Simulation summary

We ran TM on PbCdSSe (space group P3m1, No. 156) and found that its heat of formation is -0.53 eV per atom.
When Cd₂SiO₄ (space group I4/mmm, No. 139) is calculated with WC, the heat of formation is -1.73 eV per atom.